DFT results

## O-bridged Si dimer terminated by F (left) and NH2 (right) at a strain of −1%
DFT-PBE results
strain plus steric repulsion energy: -0.17 eV per dimer
IE: 4.90 eV

## MgCa2S3 (space group P2/m, no. 10)
DFT-HSE06 results
calculated VBM–CBM gap: 3.8 eV

## surface of H3C–Si(O)–Si–OH dimers at a strain of −2%
VASP (PBE, initial state) results
O 1s CLS: 0.04 eV
left-atom Si 2p core level shift: 0.36 eV

## MOF-74(Mg) with 1 out of 6 Mg atoms replaced by Ni and Cl on the aromatic rings
Our DFT code (PBE-D4) results
binding energy of PH3: 107 kJ/mol
volumetric mass density: 1.21 g cm⁻³
largest pore cavity diameter d_LCD: 9.43 Å
pore-limiting diameter (PLD): 8.0 Å

## Ba2CdCl2F4 (space group Ccce)
r2SCAN+rVV10 results
V/N: 20 Å^3/atom

## MgCaSi (space group P-62m, no. 189)
DFT-r2SCAN results
net magnetic moment μ: 0.0 μ_B/atom

## InTl2KCl4 (space group Imm2, no. 44)
an optimally tuned hybrid (PBE-based, with a spin-orbit correction) results
min. direct gap minus E_g (optimally tuned hybrid DFT): 0.02 eV

## LiCu2VSe4 (space group P-42m)
r2SCAN+rVV10 results
formation energy: -0.7 eV per atom

## GdIBrCl (space group P-1)
r2SCAN+rVV10 results
formation energy: -2.1 eV per atom

## Be2TeSe (space group P-4m2, no. 115)
vdW-DF-cx results
net magnetic moment μ: 0.0 μ_B/atom

## Ac8As8O25 (space group P1, no. 1), neutral oxygen vacancy (VO), O-rich limit
DFT (LDA) results
energy of formation: 2.3 eV

## (001) RhNb surface (space group Pmma, no. 51)
r2SCAN+rVV10 results
γ_surf: 2.4 J m⁻²

## NaCoS2 (space group P-3m1)
r2SCAN+rVV10 results
net magnetic moment μ: 0.0 μ_B/atom

## Os4Mn5Re (space group Cmmm, no. 65)
DFT-r2SCAN results
formation energy: 0.0 eV per atom

## Pd8P (space group P4/nmm, no. 129)
DFT-r2SCAN results
remark: the magnetic order is undecided
net magnetic moment μ: 0.1 μ_B/atom

## Cd2Pd11Ba2Ra2 (space group R-3m, no. 166)
DFT-r2SCAN results
formation energy: -0.5 eV per atom

## (001) Th3CN2 surface (space group Immm, no. 71)
DFT-r2SCAN results
γ_surf: 1.1 J m⁻²

## PdCs2F4 (space group I4/mmm, no. 139)
r2SCAN+rVV10 results
mass per unit volume: 4.48 g cm⁻³
formation energy with respect to competing phases: 11 meV atom⁻¹
cohesive energy (E_coh): 3.76 eV per atom

## Hg2Mg (space group I4/mmm, no. 139)
DFT-PBEsol results
net magnetic moment μ: 0.0 μ_B/atom

## (001) AuLa2 surface (space group Pnma, no. 62)
DFT-PBE results
work function: 2.6 eV

## RbHS (space group Pnma, no. 62)
DFT-HSE06 results
calculated VBM–CBM gap: 4.2 eV

## Si(111) terminated with 2/3 H and 1/3 Sb
DFT-PBEsol results
ΔE of the grafting reaction: -0.271 eV per site

## (110) PbNi4La surface (space group F-43m, no. 216)
r2SCAN+rVV10 results
γ_surf: 1.2 J m⁻²

## 10^17 cm⁻³ Zn-doped GaAs from growth at 875 °C and anion share 0.45
Our DFT code (r2SCAN) results
remark: an upper limit
base-10 logarithm of the compensating charge per cubic centimeter: 12